First-principles data

According to r2SCAN, TiPd$_{6}$Hg [P4/mmm] has an intensity reflection coefficient at 450 nm of 66 %, an intensity reflection coefficient at 550 nm of 67 %, an intensity reflection coefficient at 633 nm of 64 % and an intensity reflection coefficient at 650 nm of 62 %. According to HSE06, CsRbMnF$_{5}$ [Pmmm] has a largest absolute integrated magnetization in any Mn atomic sphere of 3.29 Bohr magnetons. According to r2SCAN, Sr2MgZn2 [C2/c] has a σ$_{abs}$/V for a small spherical nanoparticle in water at λ = 400–700 nm of 41 μm²/μm³ and a σ$_{abs}$/V for a small spherical nanoparticle in water at λ = 700–1350 nm of 3.9 μm²/μm³. At the r2SCAN level, Ca$_{4}$Pd$_{3}$Au [P4/mmm] shows a ρλ figure of merit along the worst transport axis of 20.6 ×10⁻¹⁶ Ω m².